DFT results

formula, space group, method, result
CrMo₂TaN₂, No. 99, PBEsol, DOS within ~0.4 eV of E_F 0.490 states/eV per atom; spin polarisation near the Fermi level 21.26 %; maximum atom-resolved spin moment 1.788 Bohr magnetons
BaTaO3, Pm-3m, HSEsol, DOS within ~0.4 eV of E_F 0.193 states/eV per atom
HgZn₂AgMg₂, No. 12, BEEF-vdW, DOS within ~0.4 eV of E_F 0.306 states/eV per atom
Pt₂Co₃Gd, No. 191, HSE06, DOS within ~0.4 eV of E_F 0.382 states/eV per atom; spin polarisation near the Fermi level -9.25 %; maximum atom-resolved spin moment 6.960 Bohr magnetons